| Compound | Method | Shortest C–Ru bond length between adsorbate and surface [Å] | Shortest N–Ru bond length between adsorbate and surface [Å] | Intra-adsorbate C–H bond length [Å] | Intra-adsorbate C–N bond length [Å] |
|---|---|---|---|---|---|
| HCN(ads) on Ru(10-15) | rev-vdW-DF2 | 2.13 | 2.03 | 1.10 | 1.39 |